Relaxed structures from a DFT study of these cases:
- the reaction Mg* + CH3CN(g) → Mg(CH3CN)* at a top Mg atom (originally bonded to 5 F) on MgF2(110)
- the reaction Mg(CH3CN)* + 2 F* → Mg vacancy + MgF2(CH3CN)(g) at a top Mg atom (originally bonded to 5 F) on MgF2(110)
- the reaction Mg* + 2 F* → Mg vacancy + MgF2(g) at a top Mg atom (originally bonded to 5 F) on MgF2(110)
- the reaction Mg* + 2 F* + CH3CN(g) → Mg vacancy + MgF2(CH3CN)(g) at a top Mg atom (originally bonded to 5 F) on MgF2(110)
- the vacancy left by removing a top Mg atom (originally bonded to 5 F) and 2 F on MgF2(110)
- the etch reaction MgF2(s) + CH3CN(g) → MgF2(CH3CN)(g) of bulk MgF2 (P42/mnm)
- a top Mg atom (originally bonded to 5 F) carrying 1 CH3CN on MgF2(110)

They can include metastable forms and reference structures, such as a clean host or a free molecule. Learned potentials proposed many of the starting structures, and made any amorphous part.

A slab (2 C, 96 F, 3 H, 48 Mg and 1 N atoms), relaxed in r2SCAN+rVV10 with the first 40 atoms held:
150
Lattice="13.0206 0 0 6.5103 12.1487 0 0 0 30" pbc="T T F"
F 0.002 -0.001 6
F 6.512 -0.001 6
F 6.512 3.036 6
F 13.023 3.036 6
F 6.512 6.074 6
F 13.022 6.073 6
F 6.512 9.111 6
F 13.022 9.111 6
Mg 6.51 1.518 7.135
Mg 13.02 1.518 7.135
Mg 6.51 4.555 7.135
Mg 13.02 4.555 7.135
Mg 6.51 7.592 7.135
Mg 13.02 7.592 7.135
Mg 6.51 10.629 7.135
Mg 13.02 10.629 7.135
F 2.028 1.517 7.167
F 4.482 1.518 7.162
F 8.538 1.517 7.167
F 10.992 1.518 7.162
F 4.481 4.555 7.162
F 8.538 4.554 7.167
F 10.992 4.554 7.162
F 15.048 4.555 7.167
F 4.481 7.592 7.163
F 8.538 7.591 7.167
F 10.992 7.591 7.162
F 15.048 7.592 7.167
F 8.538 10.629 7.167
F 10.992 10.629 7.162
F 15.048 10.629 7.167
F 17.503 10.629 7.162
Mg 3.255 -0.001 7.346
Mg 9.765 -0.001 7.346
Mg 3.255 3.036 7.346
Mg 9.765 3.036 7.346
Mg 3.255 6.074 7.346
Mg 9.765 6.073 7.346
Mg 9.765 9.11 7.346
Mg 16.275 9.111 7.346
F 6.506 0 8.55
F 6.506 3.037 8.549
F 6.507 6.073 8.549
F 13.016 6.074 8.55
F 13.017 9.112 8.55
F 13.017 3.036 8.552
F 6.506 9.11 8.551
F 19.527 12.146 8.551
F 3.261 0.012 9.261
F 3.264 3.036 9.273
F 9.769 3.037 9.257
F 3.264 6.058 9.258
F 9.77 6.075 9.257
F 9.771 9.111 9.256
F 16.283 9.115 9.254
F 16.282 12.147 9.257
F 1.297 1.515 10.537
F 7.814 1.514 10.52
Mg 9.769 1.517 10.528
F 11.722 1.516 10.536
Mg 6.515 3.034 10.525
Mg 13.025 3.036 10.537
F 7.813 4.558 10.524
Mg 9.769 4.556 10.527
F 11.722 4.557 10.535
F 14.318 4.556 10.537
Mg 6.514 6.077 10.527
Mg 13.024 6.074 10.532
F 5.216 7.593 10.538
F 7.813 7.595 10.522
Mg 9.768 7.594 10.528
F 11.723 7.595 10.537
F 14.319 7.597 10.52
Mg 16.277 7.592 10.51
Mg 6.513 9.111 10.536
Mg 13.023 9.112 10.533
F 7.809 10.625 10.527
Mg 9.766 10.631 10.521
F 11.725 10.627 10.538
F 14.323 10.628 10.524
Mg 16.278 10.63 10.53
F 18.234 10.626 10.541
Mg 6.513 12.147 10.535
Mg 13.023 12.146 10.531
Mg 3.256 1.529 10.571
F 5.218 1.518 10.553
Mg 3.257 4.54 10.571
F 5.22 4.556 10.559
F 9.763 -0.001 11.806
F 9.761 3.037 11.802
F 9.762 6.076 11.804
F 16.265 6.103 11.783
F 9.758 9.109 11.805
F 16.274 9.109 11.799
F 9.76 12.124 11.799
F 3.239 3.031 11.863
F 6.573 3.03 12.506
F 13.006 3.034 12.517
F 6.564 6.096 12.518
F 13.012 6.087 12.516
F 6.527 9.102 12.528
F 13.035 9.115 12.521
F 6.505 12.133 12.52
F 13.057 12.136 12.517
Mg 3.265 0.001 13.705
Mg 9.779 3.036 13.709
F 4.523 4.597 13.75
Mg 3.259 6.073 13.682
Mg 9.786 6.076 13.711
Mg 9.767 9.113 13.714
Mg 16.278 9.108 13.707
Mg 16.289 12.146 13.715
F 4.516 1.488 13.818
F 2.019 1.48 13.875
Mg 6.515 1.516 13.905
F 8.55 1.519 13.92
F 11 1.517 13.899
Mg 13.035 1.513 13.932
Mg 3.246 3.037 13.86
Mg 6.52 4.556 13.864
F 8.55 4.562 13.916
F 11.001 4.555 13.899
Mg 13.035 4.557 13.927
F 15.037 4.597 13.851
F 4.491 7.591 13.903
Mg 6.516 7.583 13.942
F 8.547 7.583 13.942
F 10.999 7.602 13.895
Mg 13.028 7.595 13.931
F 15.055 7.595 13.909
Mg 6.516 10.623 13.937
F 8.543 10.625 13.919
F 11.001 10.626 13.903
Mg 13.028 10.634 13.937
F 15.058 10.631 13.919
F 17.509 10.619 13.898
F 6.517 0.014 15.075
F 13.022 3.038 15.065
F 6.533 3.054 15.056
F 6.479 6.037 15.087
F 13.002 6.078 15.071
F 6.51 9.099 15.083
F 13.026 9.114 15.076
F 19.509 12.14 15.076
N 3.568 3.197 15.97
C 4.376 3.534 16.716
H 5.918 4.828 17.134
C 5.403 3.991 17.613
H 6.119 3.186 17.771
H 4.967 4.304 18.561

A slab (2 C, 96 F, 3 H, 48 Mg and 1 N atoms), relaxed in r2SCAN+rVV10 with the first 40 atoms held:
150
Lattice="13.0206 0 0 6.5103 12.1487 0 0 0 30" pbc="T T F"
F 0.002 -0.001 6
F 6.512 -0.001 6
F 6.512 3.036 6
F 13.023 3.036 6
F 6.512 6.074 6
F 13.022 6.073 6
F 6.512 9.111 6
F 13.022 9.111 6
Mg 6.51 1.518 7.135
Mg 13.02 1.518 7.135
Mg 6.51 4.555 7.135
Mg 13.02 4.555 7.135
Mg 6.51 7.592 7.135
Mg 13.02 7.592 7.135
Mg 6.51 10.629 7.135
Mg 13.02 10.629 7.135
F 2.028 1.517 7.167
F 4.482 1.518 7.162
F 8.538 1.517 7.167
F 10.992 1.518 7.162
F 4.481 4.555 7.162
F 8.538 4.554 7.167
F 10.992 4.554 7.162
F 15.048 4.555 7.167
F 4.481 7.592 7.163
F 8.538 7.591 7.167
F 10.992 7.591 7.162
F 15.048 7.592 7.167
F 8.538 10.629 7.167
F 10.992 10.629 7.162
F 15.048 10.629 7.167
F 17.503 10.629 7.162
Mg 3.255 -0.001 7.346
Mg 9.765 -0.001 7.346
Mg 3.255 3.036 7.346
Mg 9.765 3.036 7.346
Mg 3.255 6.074 7.346
Mg 9.765 6.073 7.346
Mg 9.765 9.11 7.346
Mg 16.275 9.111 7.346
F 6.507 0 8.55
F 6.507 3.035 8.549
F 6.507 6.073 8.55
F 6.507 9.109 8.55
F 19.527 12.147 8.55
F 13.018 3.036 8.552
F 13.016 6.075 8.551
F 13.017 9.112 8.551
F 3.263 0.014 9.259
F 3.264 3.037 9.273
F 9.768 3.036 9.257
F 3.261 6.061 9.261
F 9.771 6.075 9.258
F 9.771 9.107 9.255
F 16.281 9.112 9.256
F 16.28 12.147 9.257
F 1.297 1.516 10.537
F 7.812 1.515 10.525
Mg 9.768 1.517 10.527
F 11.722 1.516 10.534
Mg 6.514 3.038 10.526
Mg 13.024 3.037 10.536
F 7.813 4.558 10.522
Mg 9.768 4.556 10.528
F 11.722 4.557 10.534
F 14.317 4.557 10.539
Mg 6.512 6.076 10.53
Mg 13.023 6.074 10.535
F 5.214 7.594 10.537
F 7.812 7.594 10.525
Mg 9.768 7.592 10.53
F 11.723 7.595 10.539
F 14.319 7.596 10.527
Mg 16.276 7.591 10.519
Mg 6.512 9.11 10.534
Mg 13.023 9.111 10.537
F 7.809 10.625 10.522
Mg 9.766 10.629 10.512
F 11.726 10.628 10.538
F 14.323 10.627 10.524
Mg 16.278 10.628 10.528
F 18.233 10.627 10.536
Mg 6.513 12.147 10.532
Mg 13.024 12.145 10.529
Mg 3.257 1.532 10.57
F 5.219 1.517 10.558
Mg 3.256 4.544 10.57
F 5.218 4.555 10.553
F 9.761 3.036 11.802
F 9.764 6.074 11.807
F 16.271 6.098 11.796
F 9.764 9.112 11.801
F 16.269 9.112 11.804
F 9.756 12.12 11.786
F 16.272 12.146 11.804
F 3.24 3.039 11.86
F 6.57 3.041 12.509
F 13.003 3.037 12.516
F 6.548 6.087 12.517
F 13.011 6.088 12.52
F 6.523 9.106 12.522
F 13.033 9.119 12.528
F 13.069 12.128 12.52
F 19.52 12.134 12.516
Mg 3.259 0.001 13.687
Mg 9.777 3.036 13.709
Mg 3.262 6.072 13.7
Mg 9.776 6.075 13.715
Mg 9.768 9.114 13.709
Mg 16.276 9.108 13.713
Mg 16.293 12.146 13.712
F 4.519 1.48 13.765
F 4.514 4.587 13.81
F 2.015 1.477 13.852
Mg 6.516 1.517 13.873
F 8.549 1.512 13.919
F 10.999 1.517 13.899
Mg 13.033 1.515 13.926
Mg 3.242 3.037 13.854
Mg 6.514 4.558 13.902
F 8.548 4.554 13.92
F 10.998 4.557 13.902
Mg 13.033 4.558 13.929
F 15.036 4.594 13.864
F 4.489 7.595 13.903
Mg 6.516 7.587 13.937
F 8.546 7.591 13.919
F 10.997 7.6 13.904
Mg 13.026 7.596 13.937
F 15.053 7.597 13.916
Mg 6.516 10.626 13.931
F 8.543 10.626 13.91
F 11 10.63 13.907
Mg 13.025 10.639 13.945
F 15.056 10.638 13.939
F 17.507 10.62 13.896
F 6.483 0.034 15.088
F 6.529 3.025 15.061
F 13.021 3.035 15.063
F 6.514 6.058 15.076
F 13.007 6.077 15.077
F 6.515 9.107 15.077
F 13.023 9.119 15.083
F 19.511 12.143 15.071
N 3.553 2.931 15.965
C 4.362 2.671 16.74
H 5.956 1.483 17.264
C 5.39 2.318 17.68
H 6.062 3.166 17.806
H 4.948 2.039 18.636

A molecule (2 C, 2 F, 3 H, 1 Mg and 1 N atoms), relaxed in r2SCAN+rVV10:
9
pbc="F F F"
Mg 0.302 -2.042 -1.732
F -0.709 -1.648 -3.126
F 1.42 -3.195 -0.996
N 0.074 -0.45 -0.365
C -0.059 0.423 0.368
C -0.226 1.518 1.287
H 0.663 2.147 1.272
H -0.374 1.133 2.295
H -1.092 2.113 0.997
